DFT results

Ta at the (10-13)[1-210] symmetric tilt grain boundary of hcp Ru, Γ = 1/0.67 atoms/nm² | GGA-PBEsol (remark: the same calculation in r2SCAN missed its lab check) | segregation energy at the preferred site with respect to the substitutional position in bulk Ru (negative = exothermic): -0.61 eV
Mo segregant at the N-terminated Ru(0001)/TiN(111) coincidence interface, solute coverage 1 atom per 1.01 nm², 16:13 coincidence cell, 13.9° rotation, TiN strained 0.3% and 0.3% | r²SCAN (remark: not checked against measurements; an idealized interface, with no sites tried inside the TiN) | segregation energy at the preferred site with respect to the substitutional position in bulk Ru (negative = exothermic): -1.00 eV